First-principles data

(101)-oriented alpha-cristobalite SiO2 with a silanol number of 4.9 OH/nm2 (all single silanols), reaction O-Sn(iPr)(NMe2)2* + NH3 → O-Sn(iPr)(NH2)(NMe2)* + HNMe2 (co-reactant's ligand exchange; following O-H* + Sn(iPr)(NMe2)3 → O-Sn(iPr)(NMe2)2* + HNMe2; the grafted Sn is bonded to one O of the surface), computational cell spanning 1.63 nm^2 | HSE06-D3(BJ)//r2SCAN+rVV10 (remark: r2SCAN+rVV10 missed its lab check on barriers; a higher saddle may lie on the way; a lower path may exist; the saddle covers only part of the step) | Ea (from the adsorbed state): 0.61 eV | barrier height measured from the separated reactants: -0.06 eV | activation barrier for the reverse reaction, starting from the adsorbed products: 0.27 eV | effective barrier with desorption included (largest climb from any state to a later one along the reaction path): 0.83 eV
OH-terminated α-Al2O3(0001) with a bridging-OH coverage of 15.3 per nm², reaction O-H* + Mn(EtCp)2 → O-Mn(EtCp)* + EtCpH (first ligand exchange), 1.37 nm² simulation cell | r2SCAN+rVV10 (remark: this method missed its lab check on barriers; crowded by its periodic images) | activation barrier from the adsorbed state: 1.00 eV | Ea,rev (from adsorbed products): 1.08 eV | overall reaction barrier, maximum energy rise from any state to a subsequent state, including product desorption: 1.00 eV